* Mg6SiSn2 (space group Immm): MACE-MPA-0+D3(BJ) (machine-learned potential) formation energy from the elements -0.2 eV per atom
* ordered AlS0.5Se0.5 (space group P-6m2, no. 187): LDA+SOC formation energy from the elements -0.8 eV per atom
* ordered In0.25Ga0.5Al0.25Sb (space group Cm, no. 8): PBE formation energy from the elements -0.1 eV per atom
* Hf6In5 (space group P63/mmc): SevenNet-0 (machine-learned potential) formation energy from the elements -0.1 eV per atom
* α-quartz SiO2 (space group P3_221, no. 154): PBE (remark: doubtful: it includes the strain energy of another functional's geometry) formation energy from the elements -2.7 eV per atom [observed: formation enthalpy -910.94 kJ/mol (alpha quartz)]
* C14 Os2Hf: PBEsol (remark: doubtful: it includes the strain energy of another functional's geometry) formation energy from the elements -0.4 eV per atom
* LiBC5 (space group Amm2, no. 38): PBE formation energy from the elements -0.2 eV per atom
* Pd4Ni2SnGe2 (space group Pm): TPSS (remark: doubtful: it includes the strain energy of another functional's geometry) formation energy from the elements -0.5 eV per atom
* NiMo2TiGe8 (space group Pm, no. 6): PET-OMat-S (machine-learned potential) formation energy from the elements -0.1 eV per atom
* Pd3PtGe2Si2 (space group Pm, no. 6): PET-OMat-S (machine-learned potential) formation energy from the elements -0.5 eV per atom
* Sb2Se3 (space group Pnma, no. 62), 2D sheet, 1 layer: MACE-MPA-0+D3(BJ) (machine-learned potential) formation energy from the elements -0.2 eV per atom
* PbSiAs2 (space group R3m, no. 160), 2D sheet, 1 layer: optB86b-vdW (remark: doubtful: it includes the strain energy of another functional's geometry) formation energy from the elements 0.2 eV per atom
* Zr3HfCN3 (space group P3m1, no. 156): PBEsol formation energy from the elements -1.6 eV per atom
* normal spinel In2MgO4: PBEsol formation energy from the elements -1.9 eV per atom
* AlIn2As2Sb (space group Imm2, no. 44): SevenNet-l3i5+D3(BJ) (machine-learned potential) formation energy from the elements -0.2 eV per atom
* Sn4Cu2AuCo (space group P3m1, no. 156): PET-OMat-S (machine-learned potential) formation energy from the elements -0.1 eV per atom
* InScO3 (space group Pna2_1, no. 33): PBE formation energy from the elements -2.5 eV per atom
* ordered Al0.5In1.5BPAs2 (space group C2, no. 5): PBE formation energy from the elements 0.0 eV per atom
* Ti2W3NbC6 (space group C2/m, no. 12): PBEsol formation energy from the elements -0.4 eV per atom
* In2Sc2YN5 (space group R-3m, no. 166): AM05 (remark: doubtful: it includes the strain energy of another functional's geometry) formation energy from the elements -1.0 eV per atom
* Ni2CoFeB2 (space group Fmm2, no. 42): MACE-MPA-0 (machine-learned potential) formation energy from the elements -0.3 eV per atom
* Nb4C3 (space group R-3m, no. 166): PBEsol formation energy from the elements -0.6 eV per atom
* GaB2P3 (space group Cmc2_1, no. 36): PBEsol+D3 formation energy from the elements -0.3 eV per atom
* HfZrPbSiO8 (space group I-4m2): MACE-MPA-0+D3(BJ) (machine-learned potential) formation energy from the elements -2.7 eV per atom
* beta-GaInO3: PBE (remark: doubtful: it includes the strain energy of another functional's geometry) formation energy from the elements -1.7 eV per atom
* Nb2ScYO8 (space group P2, no. 3): r2SCAN+rVV10 (remark: doubtful: it includes the strain energy of another functional's geometry) formation energy from the elements -3.4 eV per atom
* Al3SbAs2 (space group P3m1): PBEsol (remark: doubtful: it includes the strain energy of another functional's geometry) formation energy from the elements -0.3 eV per atom
* Ga3PAs2 (space group Imm2, no. 44): PBE formation energy from the elements -0.4 eV per atom
* B2 ScMg: LDA formation energy from the elements 0.0 eV per atom
* VNbTa2Ti2C6 (space group Amm2, no. 38): SevenNet-0 (machine-learned potential) formation energy from the elements -0.7 eV per atom
* BiAl4Ni8Sb3 (space group Cm, no. 8): r2SCAN (remark: doubtful: it includes the strain energy of another functional's geometry) formation energy from the elements -0.2 eV per atom
* PtSnS2Se2 (space group C2/m, no. 12), 2D sheet, 1 layer: PBE+D3(BJ) formation energy from the elements -0.3 eV per atom